Calculated properties

## amorphous In-Ga-Zn oxide (In:Ga:Zn = 2:1:1), In atom (bonded to 6 O; 2.89 Å from the defect) at interstitial H (charge -1; as a hydroxyl; nearest metals In at 2.8 Å, In at 2.8 Å, In at 2.9 Å, In at 3.0 Å and In at 3.1 Å)
DFT-r2SCAN results
remark: such values missed their lab check, which had only other elements; a learned potential made the glass; it may ionize in a larger cell; metals trap two of the electrons, and in HSE06 such forms are almost never as stable as charge +1; includes a lasting rearrangement of the glass
¹¹⁵In quadrupole coupling C_Q (eQV_zz/h): 89 MHz
asymmetry parameter of the nuclear quadrupole interaction: 0.37

## a-InGaZnO₄ (cooling rate 3 K/ps), In atom (bonded to 7 O; 2.92 Å from the defect) at interstitial H (charge -1; as a hydroxyl; nearest metals Zn at 2.5 Å, Ga at 2.7 Å, Ga at 2.8 Å, Zn at 2.8 Å and In at 2.9 Å)
DFT-r2SCAN results
remark: such values missed their lab check, which had only other elements; a learned potential made the glass; metals trap two of the electrons, and in HSE06 such forms are almost never as stable as charge +1
¹¹⁵In quadrupole coupling C_Q (eQV_zz/h): -126 MHz
asymmetry parameter of the nuclear quadrupole interaction: 0.47

## amorphous-phase In₂O₃, In atom (bonded to 6 O at 2.09 to 2.41 Å), pristine structure from quench run 1
LAK on r2SCAN geometries results
remark: such values missed their lab check, which had only other elements; a learned potential made the glass
¹¹⁵In quadrupole coupling C_Q (eQV_zz/h): 261 MHz

## amorphous In-Zn oxide (In:Zn = 1:1), In atom (bonded to 5 O; to 4 O without the defect; 2.72 Å from the defect) at interstitial H (charge -1; as a hydroxyl; nearest metals In at 2.7 Å, In at 2.7 Å, In at 2.9 Å, In at 3.1 Å and Zn at 3.1 Å)
LAK on r2SCAN geometries results
remark: such values missed their lab check, which had only other elements; a learned potential made the glass; it may ionize in a larger cell; metals trap two of the electrons, and in HSE06 such forms are almost never as stable as charge +1; includes a lasting rearrangement of the glass
¹¹⁵In quadrupole coupling C_Q (eQV_zz/h): -191 MHz